compound, symmetry, method, remark, mixing enthalpy with respect to R-3 Ba2LaTaO6 and R-3 Sr2LaTaO6 [meV/atom]
Ba1 La1 O6 Sr1 Ta1, R3, rSCAN, doubtful: it includes the strain energy of another functional's geometry, 5.645